{"formula": "the product complex of the gas-phase protolysis Rh(NH2)2F4 + NH3 → Rh(NH2)3F3 + HF", "case": "quartet", "xc": "ωB97X-D3(BJ)", "Rh-F distance (bond that the reaction breaks) [Å]": 3.31, "Rh-F Mayer bond order (bond that the reaction breaks)": 0.00, "H-N distance (bond that the reaction breaks) [Å]": 2.75, "H-N Mayer bond order (bond that the reaction breaks)": 0.00, "Rh-N distance (bond that the reaction forms) [Å]": 1.93, "Rh-N Mayer bond order (bond that the reaction forms)": 0.88}